We ran r2SCAN on tetragonal ordered In₀.₇₅Ga₀.₂₅N (I4̄2m, No. 121) and found that its arithmetic mean of the Voigt and Reuss shear moduli is 65.79 GPa, its polycrystalline Young's modulus (Hill) is 172.3 GPa, its C11 is 199.7 GPa, its C12 is 125.7 GPa and its C13 is 127.4 GPa.
We ran LDA on trigonal Ni₇Pd₂ (P3̄1m, No. 162) and found that its total magnetic moment per atom is 0.57 μB/atom.